First-principles data

crystal  case  method  remark  result
otherwise clean GaP(110) surface  reaction Ga(C2H5)2* → GaC2H5* + H* + C2H4(g) (β-hydride elimination; the group's β H atom goes to a surface Ga atom that is three or more bonds from its site) at two bonded surface atoms (Ga-H and P-Ga(C2H5)2), 1.25 nm² supercell  transition-state theory on r²SCAN+rVV10  not checked against measurements; the products lie above the transition state  log10 of the barrier-crossing rate constant (k in s⁻¹) at 400 °C 4.0; log10 of the barrier-crossing rate constant (k in s⁻¹) at 550 °C 5.5; log10 of the barrier-crossing rate constant (k in s⁻¹) at 700 °C 6.6
bare β-Mo2N(001)  etch step *NH2 + *NH → *N + NH3(g) (NH3 forming from NH2 and a neighbouring NH; once the site has reacted with 3 HCl), 1.44 nm² cell  transition-state theory on RPBE//r²SCAN+rVV10  not checked against measurements; its electronic state is in doubt; r2SCAN+rVV10's magnetism here may be an artefact; the initial surface may have a lower form; the surface is metastable, as it has a lower form  log10(k/s⁻¹) for barrier crossing at 25 °C -11.9; log10(k/s⁻¹) for barrier crossing at 250 °C -1.0; log10(k/s⁻¹) for barrier crossing at 600 °C 4.9
low-cristobalite SiO<sub>2</sub>(101) carrying 4.9 single (Q³) SiOH groups per 100 Å²  reaction O-SiH2(NEt2)* + H2O → O-SiH(NEt2)(OH)* + H2 (co-reactant's ligand exchange; following O-H* + SiH2(NEt2)2 → O-SiH2(NEt2)* + HNEt2; the grafted Si is bonded to one O of the surface), 1.63 nm² supercell  transition-state theory on HSE06-D3(BJ)//r²SCAN+rVV10 with a CCSD(T) cluster correction  r2SCAN+rVV10 missed its lab check on barriers; a higher saddle may lie on the way  base-10 log of the elementary-step rate constant, in s⁻¹, from the adsorbed initial state at 300 °C -3.5; base-10 log of the elementary-step rate constant, in s⁻¹, from the adsorbed initial state at 400 °C -1.3
bare monoclinic-phase HfO<sub>2</sub>(-111)  reaction ZnEt2 → ZnEt* + Et* (dissociative adsorption), 1.31 nm² supercell  transition-state theory on HSE06-D3(BJ)//r²SCAN+rVV10  r2SCAN+rVV10 missed its lab check on barriers; a higher saddle may lie on the way; a lower path may exist  base-10 log of the elementary-step rate constant, in s⁻¹, from the adsorbed initial state at 100 °C 3.5; base-10 log of the elementary-step rate constant, in s⁻¹, from the adsorbed initial state at 200 °C 5.4; base-10 log of the elementary-step rate constant, in s⁻¹, from the adsorbed initial state at 300 °C 6.6; base-10 log of the elementary-step rate constant, in s⁻¹, from the adsorbed initial state at 400 °C 7.5
hydroxylated anatase TiO<sub>2</sub>(001) with 4.7×10¹⁴ cm⁻² terminal OH groups  reaction O-Ti(NMe2)3* + O3 → O-Ti(NMe2)2(NMeCH2-OOOH)* (oxidant's insertion; following O-H* + Ti(NMe2)4 → O-Ti(NMe2)3* + HNMe2; the grafted Ti is bonded to one O of the surface), 1.28 nm² surface cell  transition-state theory on HSE06-D3(BJ)//r²SCAN+rVV10  not checked against measurements; an electron probably moves on adsorption; one determinant describes ozone poorly; the starting surface has a lower form; the surface has already gained unpaired spins  log10[k(100 °C)/s⁻¹], starting from the adsorbed state 7.2; log10[k(200 °C)/s⁻¹], starting from the adsorbed state 8.4; log10[k(300 °C)/s⁻¹], starting from the adsorbed state 9.2; log10[k(400 °C)/s⁻¹], starting from the adsorbed state 9.8
H-terminated Ge(111) (one H per surface Ge atom)  etch step (*Ge)GeHCl2 + HF(g) + H2O(g) → *GeH + GeHCl2F(g) + H2O(g) (HF breaking the last Ge-Ge back bond, with H2O as the proton's relay), 1.25 nm² surface cell  transition-state theory on rev-vdW-DF2//r²SCAN+rVV10  r2SCAN+rVV10 missed its lab check on barriers; a lower path may exist  log base 10 of the per-second reaction rate constant of the adsorbed species at 25 °C -20.3; log base 10 of the per-second reaction rate constant of the adsorbed species at 250 °C -6.8; log base 10 of the per-second reaction rate constant of the adsorbed species at 600 °C 0.3
Rh(111) surface, no adsorbates or surface termination groups  reaction Me* → CH2* + H* (ligand's decomposition on a metal; following CH4 → Me* + H), 0.99 nm² surface cell  transition-state theory on r²SCAN+rVV10  r2SCAN+rVV10's magnetism here may be an artefact  log10 k (s⁻¹) for barrier crossing from the initial state of the path, 100 °C 8.7; log10 k (s⁻¹) for barrier crossing from the initial state of the path, 200 °C 9.6; log10 k (s⁻¹) for barrier crossing from the initial state of the path, 300 °C 10.2; log10 k (s⁻¹) for barrier crossing from the initial state of the path, 400 °C 10.6
clean Si(001)-2×1 with −3.0% in-plane biaxial strain  reaction Ga (second layer) + Si (top layer) → Ga (top layer) + Si (second layer) (direct exchange between the top two layers; the two bonded atoms swap places directly, with no adatom or vacancy to help), 2.22 nm² surface cell  transition-state theory on RPBE//r²SCAN+rVV10  not checked against measurements; the reference surface relaxed to a lower form  log10(k/s⁻¹) at 400 °C 8.5; log10(k/s⁻¹) at 600 °C 9.6; log10(k/s⁻¹) at 800 °C 10.3; log10(k/s⁻¹) at 1000 °C 10.8
β-Si3N4(0001) with 6.0 NH2 and 6.0 NH per nm²  reaction N-H* + N-Mg(C5H5)* → (N)2Mg* + CpH (later ligand exchange; following N-H* + MgCp2 → N-Mg(C5H5)* + CpH; the grafted Mg is bonded to one N and two NH2 of the surface), 1.50 nm² cell  transition-state theory on RPBE//r²SCAN+rVV10  r2SCAN+rVV10 missed its lab check on barriers  log10 of the barrier-crossing rate constant (k in s⁻¹) at 100 °C -2.9; log10 of the barrier-crossing rate constant (k in s⁻¹) at 200 °C 0.5; log10 of the barrier-crossing rate constant (k in s⁻¹) at 300 °C 2.7; log10 of the barrier-crossing rate constant (k in s⁻¹) at 400 °C 4.2
adsorbate-free InP(110)  reaction Zn(C2H5)2(g) → ZnC2H5* + C2H5* (dissociative adsorption; ZnC2H5 goes to the P atom and C2H5 to the In atom) at two top atoms that face each other across a trough (bare In and bare P), 1.47 nm² supercell  transition-state theory on rev-vdW-DF2//r²SCAN+rVV10  r2SCAN+rVV10 missed its lab check on barriers  base-10 log of the elementary-step rate constant, in s⁻¹, from the adsorbed initial state at 400 °C 12.1
Si(100)-(2×1), with one H on each dimer atom  reaction Si-H* + B(OiPr)3 → Si-B(OiPr)2* + iPrOH (ligand exchange on a hydrogen-ended surface), 1.18 nm² cell  transition-state theory on HSE06-D3(BJ)//r²SCAN+rVV10 with a ωB97M-V cluster correction  not checked against measurements  base-10 log of the elementary-step rate constant, in s⁻¹, from the adsorbed initial state at 100 °C -17.1; base-10 log of the elementary-step rate constant, in s⁻¹, from the adsorbed initial state at 200 °C -10.7; base-10 log of the elementary-step rate constant, in s⁻¹, from the adsorbed initial state at 300 °C -6.6; base-10 log of the elementary-step rate constant, in s⁻¹, from the adsorbed initial state at 400 °C -3.7
otherwise H-covered Si(001)-2×1  reaction Ga(CH3)2* + H* → GaCH3* + CH4(g) (elimination from an adsorbed fragment; the group's CH3 leaves with the other site's H) at the two atoms of one dimer (Ge-Ga(CH3)2 and Ge-H), 2.36 nm² cell  transition-state theory on RPBE//r²SCAN+rVV10  not checked against measurements  log10 of the barrier-crossing rate constant (k in s⁻¹) at 400 °C -0.8; log10 of the barrier-crossing rate constant (k in s⁻¹) at 600 °C 2.3; log10 of the barrier-crossing rate constant (k in s⁻¹) at 800 °C 4.2; log10 of the barrier-crossing rate constant (k in s⁻¹) at 1000 °C 5.5